harmonic transition-state theory on r²SCAN+rVV10//rev-vdW-DF2 predicts that SiClF(ads) → SiCl(ads) + F(ads) on CoSi2(110) with mixed Co/Si termination (remark: the same calculation in rev-vdW-DF2 missed its lab check on barriers) has a log10 of the forward rate constant in s⁻¹ (200 °C) of 4.8, a log10 of the forward rate constant in s⁻¹ (300 °C) of 6.2, a log10 of the forward rate constant in s⁻¹ (400 °C) of 7.1 and a log10 of the backward rate constant in s⁻¹ (300 °C, per site at unit coverages) of 2.8.
harmonic transition-state theory on r²SCAN+rVV10//rev-vdW-DF2 gives the reaction Ru(dmpd)2* → Ru(CH3C(CH)CHC(CH2)CH3)(dmpd)* + H* on Ru(0001) precovered with 5.0 O per nm² (1.59 nm² cell, dmpd: 2,4-dimethylpentadienyl) (remark: the same calculation in rev-vdW-DF2 missed its lab check on clean surfaces' barriers; may be too fast, as any rise to the separated fragments isn't counted) a log10 of the forward rate constant in s⁻¹ (200 °C) of 11.4, a log10 of the forward rate constant in s⁻¹ (300 °C) of 11.8 and a log10 of the forward rate constant in s⁻¹ (400 °C) of 12.1.
harmonic transition-state theory on rev-vdW-DF2 predicts that the reaction Ru(chd)(CO)3* → Ru(cyclo[CH2CHCHCHCHCH])(CO)3* + H* on Al-terminated RuAl(100) precovered with 14.9 Al per nm² (1.61 nm² cell, chd: 1,3-cyclohexadiene) (remark: this method missed its lab check on clean surfaces' barriers; the surface itself rearranges; the layer is metastable; may be too fast, as any rise to the separated fragments isn't counted) has a log10 of the forward rate constant in s⁻¹ (200 °C) of -2.1, a log10 of the forward rate constant in s⁻¹ (300 °C) of 0.7 and a log10 of the forward rate constant in s⁻¹ (400 °C) of 2.6.
harmonic transition-state theory on rev-vdW-DF2 predicts that the reaction SiH2I2* → SiH2I* + I* on Si-terminated NiSi2(111) precovered with 7.8 Cl per nm² (1.15 nm² cell) (remark: this method missed its lab check on clean surfaces' barriers; the barrier may be too high, as the path starts above the reactants' lowest state; the surface itself rearranges; the layer rearranges into a higher form than its reference, and a lower one may exist) has a log10 of the forward rate constant in s⁻¹ (200 °C) of -17.5, a log10 of the forward rate constant in s⁻¹ (300 °C) of -12.4, a log10 of the forward rate constant in s⁻¹ (400 °C) of -8.8 and a log10 of the reaction probability per collision from the gas (300 °C, if the layer doesn't block it) of -26.7.
harmonic transition-state theory on r²SCAN+rVV10//rev-vdW-DF2 predicts that the reaction IrCp(CO)* → Ir(CO)* + (Cp)* on Ir(100) (remark: the same calculation in rev-vdW-DF2 missed its lab check on barriers; an adsorbate's ring lies on the surface, and has nearly left its metal) has a log10 of the forward rate constant in s⁻¹ (200 °C) of 3.3, a log10 of the forward rate constant in s⁻¹ (300 °C) of 5.2 and a log10 of the forward rate constant in s⁻¹ (400 °C) of 6.4.
harmonic transition-state theory on RPBE//rev-vdW-DF2 predicts that the reaction Ni(tmeda)(C2H4)Cl* → Ni(tmeda)Cl* + C2H4* on Ni(111) (tmeda: tetramethylethylenediamine) (remark: the path may rise further; only an estimate, as no saddle converged; further bonds break past the saddle) has a log10 of the forward rate constant in s⁻¹ (200 °C) of 13.0, a log10 of the forward rate constant in s⁻¹ (300 °C) of 13.1, a log10 of the forward rate constant in s⁻¹ (400 °C) of 13.1 and a log10 of the backward rate constant in s⁻¹ (300 °C, per site at unit coverages) of 2.8.
harmonic transition-state theory on rev-vdW-DF2 predicts that H2(ads) → 2 H(ads) on the Rh(211) surface with a preadsorbed MeCp coverage of 2.2 nm⁻² (surface cell area 1.78 nm²) (remark: this method missed its lab check on clean surfaces' barriers; an adsorbed state may be short-lived; it may split as it lands; no saddle, as the path falls straight to the products) has a log10 of the forward rate constant in s⁻¹ (200 °C) of 12.4, a log10 of the forward rate constant in s⁻¹ (300 °C) of 12.5 and a log10 of the forward rate constant in s⁻¹ (400 °C) of 12.5.
harmonic transition-state theory on RPBE//rev-vdW-DF2 gives the reaction HCHO* → HCO* + H* on Mo(110) precovered with 8.9 Cl per nm² (1.12 nm² cell) (remark: the layer rearranges into a higher form than its reference, and a lower one may exist; the reactant is unbound in this method, so this means little) a log10 of the forward rate constant in s⁻¹ (200 °C) of 6.8, a log10 of the forward rate constant in s⁻¹ (300 °C) of 7.9 and a log10 of the forward rate constant in s⁻¹ (400 °C) of 8.7.